## the reaction AlH(CH3)2* → Al(CH3)2* + H* on Al/Ni-terminated NiAl(110) precovered with 12.8 Al per nm², 0.94 nm² cell
r²SCAN+rVV10//rev-vdW-DF2 results
remark: the same calculation in rev-vdW-DF2 missed its lab check on clean surfaces' barriers; an adsorbed state may be short-lived; the surface itself rearranges
reverse reaction barrier with respect to separately adsorbed products: 0.04 eV